{"formula": "O-substituted wurtzite Al0.75Sc0.25N (anion-site fraction 6.25%) with compensating cation vacancies (cation-site fraction 2.08%)", "case": "ε = +2% (biaxial), (0001) film, Al35Sc12N45O3 SQS supercell, collective wurtzite-to-wurtzite inversion via the layered-hexagonal geometry", "xc": "r2SCAN meta-GGA", "½ΔP on switching, c-axis component [μC cm⁻²]": 101.6}
{"formula": "Mg at the Σ5 (001) twist grain boundary in fcc Ir", "case": "most stable site, one solute atom per 0.74 nm²", "xc": "r2SCAN meta-GGA", "smallest Mg-Ir spacing around the Mg solute [angstrom]": 2.78, "Bader charge of the magnesium solute [e]": 1.65, "magnesium solute atomic volume from Voronoi analysis [Å3]": 16.2}
{"formula": "wurtzite AlN", "sg": "P63mc", "case": "Zr on Al's site, charge 0, spin 1/2, about Cs symmetry, nucleus: N with 3 Al at 1.85 to 1.87 Å and 1 Zr at 2.13 Å, 2.13 Å from the atom with the most spin", "xc": "PBEsol on HSE06 geometries", "remark": "the sign means little, as η is near 1", "e²Qq/h (¹⁴N) [MHz]": 0.51}
{"formula": "bixbyite In2O3", "case": "V_{O}-Mg_{In} associate, 6-coordinate In site, mean In–O bond length 2.19 Å, spin-only moments 1 μB (charge +2) and 0 μB (charge +1), charge +1 in a higher-lying local minimum", "xc": "HSE06 + one-dimensional multiphonon theory", "remark": "the host also self-traps holes; the repulsion is overstated; such values missed their lab check badly, and real capture can be far faster", "direct nonradiative multiphonon hole capture cross section at room temperature, initial charge state +1 [cm²]": 9.9e-23, "direct nonradiative multiphonon hole capture cross section at T = 450 K, initial charge state +1 [cm²]": 2.9e-21, "hole trapping coefficient at room temperature via direct multiphonon emission, trap charge state +1 prior to capture [cm³/s]": 5.2e-16, "apparent activation energy E_σ for hole capture at charge +1, from the cross-section near 300 K [eV]": 0.24}
{"formula": "the gas-phase dissociative electron attachment e⁻ + Co(EtCp)H → Co(EtCp) + H⁻", "xc": "CCSD(T)//ωB97X-D3(BJ)", "remark": "not checked against measurements", "thermodynamic threshold energy at 0 K [eV]": 2.26}
{"formula": "gas-phase conversion of Al(C2H5)(NH2)2 to Al(NH2)3 via protonolysis by NH3 with release of C2H6", "xc": "transition-state theory with Eckart tunneling on CCSD(T)//ωB97X-D3(BJ)", "remark": "the same calculation in ωB97M-V missed its lab check on rates", "log10 rate constant (cm3 molecule-1 s-1, 100 °C, high-P limit)": -19.7, "log10 rate constant (cm3 molecule-1 s-1, 200 °C, high-P limit)": -18.4, "log10 rate constant (cm3 molecule-1 s-1, 300 °C, high-P limit)": -17.5, "log10 rate constant (cm3 molecule-1 s-1, 400 °C, high-P limit)": -16.8}
{"formula": "4H-SiC", "case": "Sc_{Si} center, 4H polytype, -1 charge state, Si site with 4 C neighbors at 1.88–1.89 Å", "xc": "r2SCAN meta-GGA", "avg. Bader charge (4 C sites, 2.1 Å from defect center) [e]": -2.65, "net Bader charge of one carbon atom located 3.0 Å from the centre of the defect [e]": -2.72, "avg. Bader charge (9 Si sites, 3.1 Å from defect center) [e]": 2.75, "net Bader charge of one silicon atom located 3.2 Å from the centre of the defect [e]": 2.73}
{"formula": "the reaction Cu(hfac)(cod)(g) + 7/6 [AlH(CH3)2]3(g) → CuAl2(s) + Al(hfac)(CH3)2(g) + 1/2 Al(CH3)3(g) + cod(g) + 7/2 CH4(g)", "case": "cod: 1,5-cyclooctadiene, hfac: hexafluoroacetylacetonate", "xc": "ωB97M(2) with measured sublimation enthalpies and rev-vdW-DF2's formation energy of the solid", "remark": "the same calculation in ωB97M-V missed its lab check", "change in enthalpy on reaction, ΔH, at 298 K [eV]": -2.68}
{"formula": "the reaction Al(CH3)3* → Al(CH3)2* + CH3* on Al-terminated Al3Ti(110) precovered with 3.6 CH3CH(CH3)O per nm²", "case": "1.4 nm² cell", "xc": "harmonic transition-state theory on r2SCAN+rVV10//rev-vdW-DF2", "remark": "the same calculation in rev-vdW-DF2 missed its lab check on clean surfaces' barriers; the saddle has no imaginary mode on a rigid slab; the layer rearranges into a higher form than its reference, and a lower one may exist", "base-10 logarithm of the reaction probability per incident gas molecule at 300 °C, if not blocked by the layer": -7.8}
{"formula": "H_i near the a-HfO2/1L-MoS2 interface", "case": "0.5 Å into the amorphous HfO2 from interface 2, bonded to 1 O at charge +1, bonded to 1 Hf at charge -1, Fermi level at the VBM of monolayer MoS2, against H2 molecules", "xc": "HISS", "remark": "one site in one model; not checked against measurements", "E_f (q = +1) [eV]": -2.99, "E_f (q = -1) [eV]": 3.68}
{"formula": "HMe-amd adsorbed on Al-terminated Ni2Al3(10-11)", "case": "HMe-amd: N,N'-dimethylacetamidine", "xc": "rev-vdW-DF2", "remark": "this method missed its lab check", "adsorption energy, with more negative values meaning stronger binding [eV]": -2.61, "ΔE_form with CH4, NH3 and H2 gases as the energy reference [eV]": 1.94}
{"formula": "polar orthorhombic HfO2", "sg": "No. 29", "case": "Ti_{Hf}-F_{O} associate, net charge +2, electron spin 1/2, host O site with 3 bonds to Hf averaging 2.10 Å, symmetry close to C1", "xc": "PBEsol on HSE06 geometries", "remark": "the electron may be partly the host's own", "net unpaired spin on all fluorine atoms combined [electrons]": 0.00, "net unpaired spin on all hafnium atoms combined [electrons]": -0.01, "net unpaired spin on all oxygen atoms combined [electrons]": 1.04, "net unpaired spin on all titanium atoms combined [electrons]": -0.02}
{"formula": "amorphous indium zinc oxide with an atomic In:Zn ratio of 1:3", "case": "O atom (bonded to 4 Zn; 2.96 Å from the defect) at interstitial H (charge -1; as a hydroxyl; nearest metals Zn at 2.4 Å, Zn at 2.4 Å, Zn at 2.7 Å, Zn at 2.8 Å and Zn at 2.9 Å)", "xc": "HSE06 on r2SCAN geometries", "remark": "such values missed their lab check; a learned potential made the glass; it may ionize in a larger cell; metals trap two of the electrons, and in HSE06 such forms are almost never as stable as charge +1; includes a lasting rearrangement of the glass", "C_Q (e²qQ/h) of ¹⁷O [MHz]": -2.21}
{"formula": "fluorinated wurtzite ZnO(10-10) with 11.9 F per nm²", "case": "surface O atom (bonded to 3 Zn; 2.7 Å below the adsorbate-free surface's top heavy atom) beside intact adsorbed aniline, at a coverage of 0.75/nm²", "xc": "PBEsol ΔSCF on r2SCAN+rVV10 geometries", "remark": "its lab check passed, but had no case like this; the surface is metastable, as it has a lower form; a bond of the surface opens", "O 1s BE (vs. E_vac of the adsorbate-free surface, one-point calibration to experiment) [eV]": 536.63, "XPS chemical shift of O 1s from the substrate component [eV]": -0.56}
{"formula": "monoclinic InGaZnO4", "sg": "No. 10", "case": "F_{i}-Si_{Ga} associate, ordered cation arrangement, net magnetization 1 μB (q = +1), 0 μB (q = 0), local-minimum rather than ground-state structure for q = 0", "xc": "HSE06 hybrid DFT", "remark": "the same atoms are lower as another defect", "mass-weighted atomic displacement between the relaxed +1 and 0 charge states [amu^½ Å]": 7.55, "ΔR_max between charge states +1 and 0 [angstrom]": 0.76}
{"formula": "α-cristobalite SiO2(101) with 4.9 single silanols per nm²", "case": "band of the antisymmetric Si-H stretch of SiH2 bonded to Cl and O (one mode per cell) at the reacting site after the step O-SiMe3* + SiH2Cl2 → O-SiH2Cl* + SiMe3Cl (earlier: SiMe3(NMe2) binds at O-H and loses NMe2 as HNMe2), 1.6 nm² cell", "xc": "DFT (PBEsol)", "remark": "not checked against measurements; the product may have lower forms", "IR intensity per cell with the field normal to the surface [km/mol]": 5.7}